Formula & System & Method & Spin density integrated over the atom's Voronoi cell [electrons] \\
\hline
diamond cubic Si & nearest-neighbor B$_{\mathrm{Si}}$–Mn$_{\mathrm{i}}$ pair, charge +1, spin 5/2, about C3v symmetry, nucleus: Si with 1 B at 2.18 Å, 3 Si at 2.37 to 2.48 Å and 1 Mn at 2.60 Å, 2.6 Å from the atom with the most spin, mean of 3 alike & DD-PBE0 on HSE06 geometries & 0.057 \\